Simulation summary

interstitial O near the polar-face SiO2/4H-SiC interfaces, model 3 (SiO2/4H-SiC interface 1 (Si face, (0001)), 4.6 Å into the 4H-SiC, bonded to 1 C and 1 Si for q = 0, to 3 Si for q = -2) was studied in TASK (remark: one site in one model; the same calculation in HSE06 missed its lab check), where its 0/-2 trap level above the valence band edge of 4H-SiC equals 2.49 eV.

interstitial C near the interface of Al2O3 on 4H-SiC(0001) (0.6 Å into the amorphous Al2O3 from interface 2, the C face, (000-1), of 4H-SiC against Al2O3, bonded to 1 C + 1 O at charge +2, bonded to 1 Al + 1 C + 1 O at charge -4) was studied in TASK (remark: one site in one model; a metastable level in HSE06; includes a wider rearrangement of the stack; the same calculation in HSE06 missed its lab check), where its 0/-1 trap level above the valence band edge of 4H-SiC equals 2.69 eV.